{"compound": "orthorhombic lithium metasilicate", "space_group": "Cmc21", "system": "-3.6% (001) biaxial strain", "method": "DFT (LDA)", "conduction-band effective mass [m₀]": 0.57}
{"compound": "hexagonal ordered W0.5Mo0.5O2", "space_group": "P-6m2", "method": "DFT (LDA)", "conduction-band effective mass [m₀]": 0.64}
{"compound": "trigonal CdSiCS", "space_group": "P3m1", "system": "under uniaxial strain of -0.5% in the [0001] direction", "method": "DFT-PBEsol", "conduction-band effective mass [m₀]": 0.32}
{"compound": "monoclinic ordered In0.5Ga0.5S0.125Se0.875", "space_group": "Pm", "system": "under uniaxial strain of +2.4% in the [010] direction", "method": "r²SCAN+D3(BJ)", "conduction-band effective mass [m₀]": 0.14}
{"compound": "rhombohedral Al2GaScO6", "space_group": "R3", "method": "DFT-PBEsol", "conduction-band effective mass [m₀]": 0.44}
{"compound": "monoclinic Al2GaIn3N6", "space_group": "Cm", "system": "-2.4% (001) biaxial strain", "method": "rev-vdW-DF2", "conduction-band effective mass [m₀]": 0.15}
{"compound": "triclinic CaGe2O5", "space_group": "P-1", "method": "revPBE+D3(BJ)", "conduction-band effective mass [m₀]": 0.34}
{"compound": "rhombohedral Zn7Se2Te5", "space_group": "R3m", "system": "-2.4% (0001) biaxial strain", "method": "DFT-PBE", "conduction-band effective mass [m₀]": 0.09}